Simulation summary

According to r2SCAN-D4//ωB97X-D3(BJ), the gas-phase dissociative electron attachment e⁻ + AlH(OtBu) → Al(OtBu) + H⁻ (remark: not checked against measurements) has a thermodynamic threshold (T = 0 K) of 0.98 eV.
According to r2SCAN on r2SCAN+rVV10 geometries, a C atom (bonded to 2 H, C and S) of intact adsorbed EtSH on hydroxylated monoclinic ZrO2 (-111) facet with 4.5 μ-OH groups per nm² (adsorption density 0.75 nm⁻²) (remark: at best metastable, as a reacted form is lower) has a ground-state Bader charge of C of -0.04 e, a Bader charge on C in the core-hole state, including the charge of the hole of -1.08 e and an extra electrons in the adsorbate's Bader volumes with the core hole relative to the ground state (overestimate of charge transfer) of 0.14.